Calculated properties

r2SCAN run on Zn3As2O6 (space group P21/c) finished: electrons per atom (filled shells, Zn 3d) = 9.9, band centre from the valence band top (filled shells, Zn 3d) = -4.61 eV, electrons per atom (filled shells, As 4s) = 1.3, band centre from the valence band top (filled shells, As 4s) = -6.64 eV, electrons per atom (filled shells, As 4p) = 1.7, band centre from the valence band top (filled shells, As 4p) = -3.62 eV
r²SCAN+rVV10 run on C13H20N2O5 (space group C2/c) finished: electrons per atom (filled shells, N 2p) = 3.8, band centre from the valence band top (filled shells, N 2p) = -4.72 eV
r2SCAN run on Sr2Pd4Ge3As (space group P-4m2) finished: electrons per atom (filled shells, Pd 4d) = 9.3, band centre from the Fermi level (filled shells, Pd 4d) = -3.52 eV, electrons per atom (filled shells, Ge 4s) = 1.6, band centre from the Fermi level (filled shells, Ge 4s) = -8.69 eV, electrons per atom (filled shells, Ge 4p) = 3.0, band centre from the Fermi level (filled shells, Ge 4p) = -3.05 eV
r2SCAN run on LaPd7Zn5 (space group Imm2) finished: electrons per atom (filled shells, La 5d) = 2.2, band centre from the Fermi level (filled shells, La 5d) = -3.09 eV, electrons per atom (filled shells, La 4f) = 0.2, band centre from the Fermi level (filled shells, La 4f) = -2.27 eV, electrons per atom (filled shells, Pd 4d) = 9.5, band centre from the Fermi level (filled shells, Pd 4d) = -2.89 eV